DFT results

lead monoselenide (PbSe) (I41/amd); r2SCAN+rVV10; density: 8.35 g/cm³; energy above competing phases: 36 meV/atom; cohesive energy: 3.54 eV/atom [experiment: PbSe (Fm-3m): cohesive energy = 523 kJ/mol (heats of formation); PbSe (cubic, Fm-3m): density = 8.15 g/cm³]
GaLu (Cmcm); r2SCAN; density: 9.24 g/cm³; energy above competing phases: -55 meV/atom; cohesive energy: 4.27 eV/atom; states at Fermi level: 0.54 per eV per atom
LaCa3As3 (R3c); r2SCAN; density: 4.33 g/cm³; energy above competing phases: 5 meV/atom; cohesive energy: 4.19 eV/atom
CaBeSiO4 (I-4); PBE; density: 2.83 g/cm³; energy above competing phases: 15 meV/atom; cohesive energy: 6.16 eV/atom
InRhMg (Pmmm); r2SCAN; density: 6.62 g/cm³; energy above competing phases: -32 meV/atom; cohesive energy: 3.67 eV/atom; states at Fermi level: 0.32 per eV per atom
Ba2TaO3N (I4mm); r2SCAN; density: 7.50 g/cm³; energy above competing phases: 82 meV/atom; cohesive energy: 6.29 eV/atom
NiCuTl2Cl6 (Cmcm); r2SCAN+U; density: 5.34 g/cm³
FeK2CsO4 (I-42m); r2SCAN+U; density: 3.41 g/cm³
Ir8Os3Lu5B2 (Amm2), no spin; r2SCAN; density: 17.37 g/cm³; cohesive energy: 7.14 eV/atom; states at Fermi level: 0.624 per eV per atom
AlFe2Cu3O6 (C2/m); r2SCAN; density: 5.43 g/cm³; energy above competing phases: 26 meV/atom; cohesive energy: 5.04 eV/atom
TlCr3O8 (C2/m); r2SCAN+rVV10; density: 4.63 g/cm³; energy above competing phases: -2 meV/atom; cohesive energy: 4.93 eV/atom
GaRbS2 (C2/c); r2SCAN+rVV10; density: 3.28 g/cm³; cohesive energy: 3.71 eV/atom